First-principles data

Calculations on the Sc-Ni-Zn compound Sc3NiZn8 (#160) with r²SCAN yield a Zn–Zn nearest-neighbor distance of 2.51 Å, a distance between the nearest scandium and nickel atoms of 2.74 Å and a distance between the nearest scandium and zinc atoms of 2.89 Å.
Calculations on ordered Na0.5Li0.5O (#194) with r²SCAN yield a V/N of 10.0 A^3/atom.